DFT results

the gas-phase addition MoO2F2 + SiH2Cl2 → MoO(SiH2ClO)ClF2 by PBE0-D3(BJ)//ωB97X-D3(BJ) (remark: not checked against measurements) -> activation enthalpy ΔH‡ at 298 K for the singlet pathway from isolated reactants 49.4 kJ mol⁻¹
the gas-phase protolysis SiBr4 + HCl → SiBr3Cl + HBr by ωB97M-V//ωB97X-D3(BJ) (remark: this method missed its lab check on activation energies) -> activation enthalpy ΔH‡ at 298 K for the singlet pathway from isolated reactants 164.8 kJ mol⁻¹